LiAlSiS₄ [I4̄] was studied in PBE, where its crystallographic density D_x equals 2.12 g/cm³ and its E_coh per atom equals 4.12 eV/atom. NaAuS [Fddd] was studied in r2SCAN+rVV10, where its bulk modulus B_0 equals 42 GPa. Within r2SCAN+rVV10, PbPtBr₆ [R3̄] is found to have a calculated band gap E_g of 1.17 eV. Within PBE, BeGeN2 [Pna21] is found to have a net magnetic moment μ of 0.00 μB/atom. Within HSE06+D3, ZnAl₂Te₄ (zinc aluminum telluride) [Fd3̄m] is found to have a mean atomic volume of 26.1 A^3/atom. Within HSE06, PdSe6Br2 [P-1] is found to have a calculated lowest direct bandgap of 1.62 eV. SrCrAs [P4/nmm] was studied in r2SCAN, where its maximum on-site magnetic moment equals 3.73 μ_B, its saturation magnetic polarisation J_s equals 0.00 T and its Fermi-level spin polarization magnitude equals 0.0 %. Sm₃Pt₄Al₄ [Immm] was studied in PBE (remark: 4f moments left out), where its net magnetic moment μ equals 0.00 μB/atom.